First-principles data

PrPd2As2 (I4/mmm) | r2SCAN (remark: 4f moments left out) | net magnetic moment: 0.00 μB per atom